Simulation summary

formula & case & theory & remark & thermodynamic threshold (T = 0 K) [eV] \\
\hline
the gas-phase dissociative electron attachment e⁻ + Zn(OH)(acac) → Zn(OH)⁻ + acac & acac: acetylacetonato & PBE0-D3(BJ)//ωB97X-D3(BJ) & not checked against measurements & 2.52 \\
gas-phase dissociative electron attachment e⁻ + WCl5(OiPr) → WCl4(OiPr)⁻ + Cl & - & r2SCAN-D4//ωB97X-D3(BJ) & not checked against measurements & 0.10 \\
gas-phase ion-pair formation e⁻ + SiHMe(OEt) → SiMe(OEt)⁺ + H⁻ + e⁻ & - & PBE0-D3(BJ)//ωB97X-D3(BJ) & not checked against measurements & 9.41 \\
gas-phase dissociative electron attachment e⁻ + ZnMe(NC4H8) → Zn(NC4H8) + CH3⁻ & ligand: pyrrolidino & r2SCAN-D4//ωB97X-D3(BJ) & not checked against measurements & 3.09 \\
the gas-phase dissociative ionization e⁻ + AlCl3(AsH3) → AlCl2(AsH3) + Cl⁺ + 2 e⁻ & - & B2GP-PLYP-D3(BJ)//ωB97X-D3(BJ) & not checked against measurements & 18.03 \\
gas-phase reaction e + Ti(SH)$_{2}$ → SH⁺ + Ti(SH) + 2e & - & r2SCAN-D4//ωB97X-D3(BJ) & not checked against measurements & 14.08 \\
gas-phase dissociative electron attachment e⁻ + Mn(MeCp)(CO)2 → Mn(CO)2⁻ + MeCp & - & r2SCAN-D4//ωB97X-D3(BJ) & not checked against measurements; a ground state's spin is unsure & 2.79 \\
reaction CHClI(g) + e⁻ → CHI⁺(g) + Cl(g) + 2e⁻ & - & B2GP-PLYP-D3(BJ)//ωB97X-D3(BJ) & not checked against measurements & 12.19 \\
gas-phase dissociative ionization e⁻ + n-C4F9 → C2F5⁺ + C2F4 + 2 e⁻ & parent molecule: nonafluorobutyl radical & ωB97M-V//ωB97X-D3(BJ) & not checked against measurements & 10.71 \\
gas-phase dissociative electron attachment e⁻ + i-C3F7I → CF3CFICF2 + F⁻ & parent molecule: heptafluoro-2-iodopropane & ωB97M-V//ωB97X-D3(BJ) & not checked against measurements & 1.87 \\
OH⁻ + SnF$_{2}$ fragmentation channel in DEA to gaseous SnF$_{2}$(OH) & - & B2GP-PLYP-D3(BJ)//ωB97X-D3(BJ) & not checked against measurements & -0.23 \\
gas-phase dissociative electron attachment e⁻ + Ge(OEt)3 → Ge(OEt)2⁻ + OEt & - & r2SCAN-D4//ωB97X-D3(BJ) & not checked against measurements; a structure keeps a stray imaginary mode & 1.11 \\